Computed values

- (010) LaTaN<sub>2</sub>O surface in Pmc2<sub>1</sub>, 11.3 Å film: HISS (remark: doubtful: it includes the strain energy of another functional's geometry) γ<sub>surf</sub> 1.77 J/m^2